Computed values

When LaYAlGaO6 (R3, rhombohedral) is calculated with DFT (PBE), the min. optical phonon freq. at Γ (imag. as negative) is 103.8 cm^-1. When SbBN2 (P3m1, trigonal) is calculated with SevenNet-l3i5 (machine-learned potential), the min. optical phonon freq. at Γ (imag. as negative) is 170.4 cm^-1.